Computed values

Task: estimate the DFT (r2SCAN) result for an In atom (bonded to 5 O; 3.76 Å from the defect) at an O vacancy holding one H (charge -1; as H on metal; the missing O was bonded to 3 In and 1 Ga; nearest metals Ga at 1.8 Å, In at 2.2 Å, In at 2.4 Å, In at 2.7 Å and Ga at 2.8 Å) in amorphous InGaO_x (In/Ga = 1/2) (remark: such values missed their lab check, which had only other elements; a learned potential made the glass; metals trap two of the electrons, and in HSE06 such forms are almost never as stable as charge +1; includes a lasting rearrangement of the glass).
Answer: ¹¹⁵In quadrupole coupling C_Q (eQV_zz/h) -231 MHz and quadrupolar asymmetry 0.89

Task: estimate the LAK on r2SCAN geometries result for an In atom (neighbours O at 2.14, 2.15, 2.20, 2.33 and 2.41 Å; H at 1.77 Å; nearest metal Zn at 3.06 Å; 1.77 Å from the defect) at interstitial H (charge -1; as H on metal; nearest metals In at 1.8 Å, In at 1.9 Å, In at 3.0 Å, In at 3.5 Å and Zn at 3.6 Å) in amorphous InZnO_x (In/Zn = 5/1) (remark: such values missed their lab check, which had only other elements; a learned potential made the glass; usually not the lowest form at this charge; the sign means little, as η is near 1).
Answer: ¹¹⁵In quadrupole coupling C_Q (eQV_zz/h) -210 MHz and quadrupolar asymmetry 0.97